[DFT-PBEsol] BaOsTeO6 (space group P312) (remark: doubtful): theoretical width of the largest electronic gap close to EF = 0.429 eV
[SOGGA] tetragonal Ti6CBi2 (space group I4/mmm, #139), (101) surface, 14.5-Å-thick slab (remark: doubtful: the average over energy may be far from the value at the Fermi level itself, and can even change the other way): density of states within about 0.2 eV of the Fermi energy = 1.093 states/eV per atom
[TM] orthorhombic BaSrCdAs2 (space group Cmc21, #36), (100) surface, 9.0-Å-thick slab: theoretical lowest direct bandgap = 0.676 eV
[DFT-r2SCAN] tetragonal Mn2FePdNi2 (space group P4mm, #99), (110) surface, 7.7-Å-thick slab: surface energy = 1.88 J m⁻²
[DFT-HSE06] monoclinic ScAlNb2O8 (space group Cm, #8), neutral O monovacancy (V_O) (site 8 of 8), 36-site supercell, all Δμ = 0 relative to the elemental phases: ΔEf = 5.99 eV
[DFT-r2SCAN] monoclinic Rh4CoNi5 (space group C2/m, #12), (110) surface, 10.5-Å-thick slab: average nearest-neighbor distance ⟨dNN⟩ = 2.482 angstrom, film thickness measured between the outermost atomic centers = 9.721 angstrom, shortest interatomic distance = 2.400 angstrom
[r2SCAN+D3(BJ)-ATM] Ag2CuInS4 (space group I-4), (100) surface, 8.4 Å film (remark: doubtful: it includes the strain energy of another functional's geometry): surface energy = 0.55 J m⁻²
[DFT-r2SCAN] monoclinic MgZrAu6 (space group C2/m, #12), Ta at the Zr position (Ta_Zr), substitution level 1/4: substitution energy E_sub = 2.04 eV